Calculated properties

Q: What does RPBE-D3//r2SCAN+rVV10 give for CO2 adsorbed on Si(111), with one CH3 on each top Si atom (coverage 0.87 per nm², reacted: C2H3O2 (with CH3 from the surface, on Si)) (remark: not checked against measurements; other products may be lower)?
A: The adsorption energy of the reacted state relative to the gas-phase molecule (negative if exothermic) is -0.22 eV.

Q: What does DFT (r2SCAN) give for an O atom (of a hydroxyl; neighbours Ga at 1.89 Å (which has 4 O), Zn at 2.00 Å (4 O), In at 2.48 Å (6 O); H at 1.017 Å; 1.02 Å from the defect) at interstitial H (charge +1; as a hydroxyl; nearest metals Zn at 2.4 Å, In at 2.6 Å, Ga at 2.6 Å, In at 2.8 Å and In at 2.9 Å) in a-InGaZnO4 obtained at a quenching rate of 270 K ps⁻¹ (remark: not checked against measurements; a learned potential made the glass; without the cell's charged background, about 0.2 eV higher per unit of positive charge; with the core hole its sign may differ)?
A: The O 1s binding energy shift without final-state effects, relative to the O average in the defect-free film is 0.75 eV and the initial-state ΔBE(O 1s) vs. the same atom without the defect is 0.86 eV.

Q: What does hybrid DFT (HSE06) give for the H–As complex (H_i–As_Si) in quartz (SiO2) (P3221, trigonal) (net spin 0 μB at charge +2 and 1 μB at charge +1) (remark: it has rearranged away from the named sites; one charge is never the lowest (negative U); the pair isn't bound at some charges; one vibration describes it poorly; such barriers missed their lab check, and real ones can be far lower)?
A: The E_b,n (classical, CC diagram, q = +2 before capture) is 2.09 eV, the Marcus-theory energy barrier to electron capture, initial charge +2 is 0.22 eV, the hole capture barrier E_b (classical, CCD, initial charge state q = +1) is 0.10 eV and the Marcus-theory energy barrier to hole capture, initial charge +1 is 0.01 eV.

Task: estimate the DFT (r2SCAN) result for the H–Sn complex (H_i–Sn_Hf) in monoclinic HfO2 (charge -1).
Answer: QTAIM charge of a single O atom 0.4 Å away from the defect centre -1.32 e, QTAIM charge of a single Hf atom 2.0 Å away from the defect centre 2.60 e, QTAIM charge of a single Hf atom 2.1 Å away from the defect centre 2.63 e, QTAIM charge of a single O atom 2.4 Å away from the defect centre -1.30 e, average Bader charge of 2 O atoms 2.5 Å from the defect center -1.34 e and QTAIM charge of a single O atom 2.8 Å away from the defect centre -1.35 e

Q: What does PBEsol on HSE06 geometries give for Ni on Si's site in 4H-SiC (P63mc) (4H polytype, charge 0, spin 1, on the hexagonal site of Si, about Cs symmetry, nucleus: C with 3 Si at 1.87 to 1.91 Å and 1 Ni at 1.95 Å, 1.95 Å from the atom with the most spin, mean of 2 alike)?
A: The isotropic HFCC for ¹³C is 4.94 MHz, the anisotropic ¹³C HFC A_aniso (A∥ = A_iso + 2A_aniso) is -3.06 MHz and the N↑ − N↓ in the atom's Voronoi cell is 0.091 electrons.

Q: What does harmonic transition-state theory on r2SCAN+rVV10//rev-vdW-DF2 give for cyclo[C(CH)CCHCHCH]* → cyclo[C(C)CCHCHCH]* + H* on Al/Sc-terminated Al3Sc(111) (remark: the same calculation in rev-vdW-DF2 missed its lab check on barriers)?
A: The log10 of the rate constant of the forward reaction in s⁻¹ at 200 °C is -0.4, the log10 of the rate constant of the forward reaction in s⁻¹ at 300 °C is 2.0, the log10 of the rate constant of the forward reaction in s⁻¹ at 400 °C is 3.7 and the log10 of the backward rate constant in site⁻¹ s⁻¹ at 300 °C and unit coverages is 6.1.

Q: What does r2SCAN ΔSCF on r2SCAN+rVV10 geometries give for an S atom (bonded to H and C, and to Cu of the surface) of intact adsorbed MeSH on adsorbate-free Cu(111) (coverage 1.14 per nm²) (remark: not checked against measurements)?
A: The core-level S 2p3/2 binding-energy shift (relative to S bonded to H and C in gaseous MeSH, after adding the adsorbate-free surface's work function) is -0.83 eV, the initial-state part of the S 2p3/2 shift (relative to S bonded to H and C in gaseous MeSH, after adding the adsorbate-free surface's work function) is 2.22 eV and the final-state (screening) part of the S 2p3/2 shift (relative to S bonded to H and C in gaseous MeSH, after adding the adsorbate-free surface's work function) is -3.05 eV.

Task: estimate the transition-state theory on rev-vdW-DF2//r2SCAN+rVV10 result for the reaction [C5H14NSi]* + HfCp(OMe)3 → OMe* + [C5H14NSi]Hf(C5H5)(OMe)2* (HfCp(OMe)3 = (cyclopentadienyl)trimethoxohafnium) at a full inhibitor layer of (dimethylamino)trimethylsilane (bound by SiMe3(NMe2) → SiC5H14N* + ½ H2; 1.9 per nm²) on bare Ru(0001) (1.57 nm² cell, gas at 10 Pa) (remark: not checked against measurements; an unconfirmed saddle; with estimated vibrations).
Answer: log10 of the rate constant from the adsorbed state in s⁻¹ at 250 °C -9.0

Q: What does ωB97M-V/SMD//B3LYP-D4 give for the aqueous oxidation of the Ge-Si bond of Ge(SiH3)(OH)2-SiH3 (a cluster model of SiGe) by HO2⁻ (3 further explicit waters, etchant at 1 mol/L, multistep oxidation) (remark: this method missed its lab check; no saddle was found, so a constrained structure stands in for it)?
A: The free energy of the Ge–O bond-forming transition state TS1 relative to the isolated reactants at 25 °C is 21.5 kJ/mol.